First-principles data

## baddeleyite-type hafnium oxide, F(O)–La(Hf) pair, charge 0, on the O site with 3 Hf at 2.04 to 2.14 Å
DFT (r2SCAN) results
remark: such values missed their lab check, which had only other elements; the frozen core may make Hf's shifts 10 to 20% too large
Hf 4f initial-state CLS (binding-energy scale, perfect-crystal reference) of one atom at a distance of 2.6 Å from the defect centre: 0.12 eV
Hf 4f initial-state CLS (binding-energy scale, perfect-crystal reference) of one atom at a distance of 2.8 Å from the defect centre: 0.31 eV
Hf 4f initial-state CLS (binding-energy scale, perfect-crystal reference) of one atom at a distance of 3.7 Å from the defect centre: -0.17 eV